When a defect pair of a Ga atom occupying an Al lattice site and an O atom occupying a N lattice site in 2H-AlN (charge 0, spin 1/2, about Cs symmetry, nucleus: Al with 4 N at 1.89 to 1.90 Å, 5.34 Å from the atom with the most spin, mean of 2 alike) is calculated with PBEsol on HSE06 geometries (remark: this charge is never the stable one), the quadrupole coupling eQVzz/h of ²⁷Al is 1.41 MHz and the net spin on the atom (in its Voronoi cell) is 0.004 electrons.